LaZnAl (1 0 0) surface (#12), thickness t = 7.6 Å by DFT (PBEsol) → theoretical energy band gap 0.00 eV
MgCdHgS3, film with its surfaces parallel to the (010) planes, t_film ≈ 8 Å, surface ∥ parent {100}_tet, Te replacing the outermost S by PBEsol+D3 → ionization potential (IP) 4.82 eV